First-principles data

Formula, Space group, Method, Remark, Alloy formation enthalpy from the C2/m parent compounds Co3GaAl2In and Co3GaAl2Zn [meV atom⁻¹]
Co6Ga2Al4ZnIn, #12, vdW-DF2, doubtful: it includes the strain energy of another functional's geometry, 5.568